Computed values

According to r2SCAN+rVV10//rev-vdW-DF2, C₂H₅* + O* → CH₃CH* + OH* on W(110) (remark: not checked against measurements) has a reaction energy (each species adsorbed separately) of 0.83 eV.

According to harmonic transition-state theory on optB88-vdW//rev-vdW-DF2, the reaction Ru(PhEt)(chd)* → Ru(chd)* + PhEt* on Ru(0001) precovered with 0.6 PhEt per nm² (1.59 nm² cell, PhEt: ethylbenzene, chd: 1,3-cyclohexadiene) (remark: the same calculation in rev-vdW-DF2 missed its lab check on clean surfaces' barriers; DFT didn't follow the whole path; may be too fast, as any rise to the separated fragments isn't counted) has a log10 of the forward rate constant in s⁻¹ (200 °C) of 3.4, a log10 of the forward rate constant in s⁻¹ (300 °C) of 5.0 and a log10 of the forward rate constant in s⁻¹ (400 °C) of 6.2.

According to HSE06-D3(BJ)//r2SCAN+rVV10, the etch step (*O)3SiCl + HCl(g) + H2O(g) → (*O)2SiCl2 + *OH + H2O(g) (HCl breaking the Si-O back bond, with H2O as the proton's relay) on amorphous SiO₂ with a surface OH concentration of 4.1 × 10¹⁴ cm⁻² (reacting Si initially has nearest neighbors O at 1.60, 1.62 and 1.64 Å and Cl at 2.04 Å and loses its bond to the one at 1.64 Å, 1.45 nm² cell) (remark: one patch of a glass that a learned potential made; one site of one small amorphous model; the reference surface relaxed to a lower form; the surface is metastable, as it has a lower form) has a lowest unoccupied level of the slab (after the step, with any gaseous product gone, relative to vacuum) of -1.90 eV.

According to ωB97X-D3(BJ), the gas-phase proton-transfer reaction NiCl₂ + HCOOH → Ni(HCOO)Cl + HCl has a Ni-O distance (new bond in the first product) of 1.99 Å, a Ni-O Mayer bond order (new bond in the first product) of 1.04, a Hirshfeld charge on the Ni in the first product of 0.48 e, a H-Cl distance (new bond in the second product) of 1.28 Å and a H-Cl Mayer bond order (new bond in the second product) of 0.99.

At the r2SCAN-D4//PBE0-D3(BJ) level, the gas-phase reaction Ru(CO)4 → Ru(CO)3 + CO (remark: this method missed its lab check) shows a bond dissociation enthalpy at 298 K of 179.0 kJ/mol.

According to RPBE//rev-vdW-DF2, cyclo[C(CH2CH3)(SiH)CHCHCHCH] adsorbed on Si-terminated CoSi2(111) (remark: the same calculation in rev-vdW-DF2 missed its lab check) has a formation energy (against CH4(g), SiH4(g) and H2(g)) of 7.99 eV.

According to PBE0-D3(BJ)//ωB97X-D3(BJ), the gas-phase reaction e + Ge(SiCl₃)Cl₃ → SiCl₃⁺ + GeCl₃ + 2e (remark: not checked against measurements) has a thermochemical threshold energy at 0 K of 10.78 eV.

At the r2SCAN+rVV10 level, polar orthorhombic (Pca21) Hf0.5Zr0.5O2 with La on 6.25% of the cation sites and compensating vacancies on 1.56% of the O sites (clamped to the polar phase's (001) plane at +3% biaxial strain, in its own lowest orientation, one quasi-random Hf15Zr15La2O63 cell) (remark: not checked against measurements) shows an energy relative to the polar Pca21 film of -25.0 meV per formula unit.

At the transition-state theory on HSE06-D3(BJ)//r2SCAN+rVV10 level, dicarbonyl(methylcyclopentadienyl)(nitrosyl)molybdenum adsorbed on a full inhibitor layer of acetic acid (bound by AcOH + NH2* → C2H3O2* + NH3; 4.3 per nm²) on a-Si₃N₄ with 4.3 NH₂/nm² and 4.3 NH/nm² (cell footprint 1.16 nm², gas pressure set to 10 Pa) (remark: not checked against measurements; one patch of a glass that a learned potential made; the slab has a lower form; with estimated vibrations) shows a log10 of the equilibrium fractional coverage by the intact molecule, ignoring reactions (250 °C) of -6.4.

At the DFT (r2SCAN) level, a Ca-on-Hf substitution (CaHf) in baddeleyite-type HfO₂ (in the q = -2 charge state) (remark: such values missed their lab check) shows an initial-state O 1s binding-energy shift from the perfect crystal (one atom 2.2 Å from the defect's centre, the lower in value of 2 sorts there) of -1.06 eV, an initial-state O 1s binding-energy shift from the perfect crystal (one atom 2.2 Å from the defect's centre, the higher in value of 2 sorts there) of -0.96 eV, an initial-state O 1s binding-energy shift from the perfect crystal (mean over 2 atoms 2.3 Å from the defect's centre) of -0.84 eV, an initial-state O 1s binding-energy shift from the perfect crystal (mean over 2 atoms 2.4 Å from the defect's centre, the lower in value of 2 sorts there) of -0.83 eV, an initial-state O 1s binding-energy shift from the perfect crystal (one atom 2.4 Å from the defect's centre, the higher in value of 2 sorts there) of -0.68 eV and an initial-state O 1s binding-energy shift from the perfect crystal (one atom 3.6 Å from the defect's centre) of -0.41 eV.

According to DFT (r2SCAN), a pair made of an O vacancy and an O vacancy (VO–VO) in OZn (total spin moment of 1 μB in the +1 charge state and 0 μB in the 0 charge state) (remark: one charge is never the lowest (negative U); the pair isn't bound at some charges) has a mass-weighted displacement ΔQ between the charge states (+1/0) of 5.28 amu^½ Å and a largest displacement of an atom between the charge states (+1/0) of 0.31 Å.

According to TASK on r2SCAN+rVV10 geometries, Ta-substituted 2H-WSe₂ (P63/mmc, 3.12% of W replaced, N_Ta = 5.0×10²⁰ cm⁻³) (bulk layered host at its undoped r2SCAN+rVV10 lattice constants, regularly spaced neutral dopants, without spin-orbit effects) (remark: not checked against measurements; the sampled k-points may miss some valleys) has a Fermi level below the valence band edge (undoped host with as many holes in jellium) of 0.265 eV.

At the r2SCAN ΔSCF on r2SCAN+rVV10 geometries level, a surface Mo atom (bonded to 10 Mo, and to O of the adsorbate; 0.1 Å above the adsorbate-free surface's top heavy atom; one of 2 alike) beside intact adsorbed butanal on pristine Mo(110) (adsorbate coverage of 0.89 per nm²) (remark: its lab check passed, but had no case like this) shows a core-level Mo 3d5/2 binding energy (from the Fermi level, calibrated to one measured line) of 227.87 eV, a core-level Mo 3d5/2 binding-energy shift (relative to the substrate's own line) of -0.03 eV, an initial-state part of the Mo 3d5/2 shift (relative to the substrate's own line) of 0.12 eV and a final-state (screening) part of the Mo 3d5/2 shift (relative to the substrate's own line) of -0.15 eV.

According to ωB97M-V//r2SCAN+rVV10, HfCl₄/Si(111):H, with each top-layer Si bonded to a single H (0.87 intact molecules per nm²) (remark: not checked against measurements) has an adsorption energy (negative if bound) of -0.44 eV.

At the LAK + Landauer transport level, the F-doped Σ3 (111)[11̄0] coherent twin grain boundary of fcc Cu (substituted for Cu, areal solute concentration 3.01 atoms/nm²) (remark: the same calculation in r2SCAN missed its lab check on pure metals' clean boundaries; the solute hardly binds there; the solute's site lies off the boundary plane; may not be converged) shows a specific resistance added to the clean boundary's of 0.332 fΩ m², a specific resistance of 0.357 fΩ m², a mean electron reflection probability of 28.5 % and a Landauer conductance per area of 0.7971 ×10¹⁵ S/m².

According to DFT-PBEsol, Mn substituting for Si at the (112)[1-10] symmetric tilt grain boundary in C11b MoSi2 (1.22 solute atoms per nm²) (remark: the functionals differ on the solute's moment) has a magnetic moment of the Mn solute of 2.89 μB.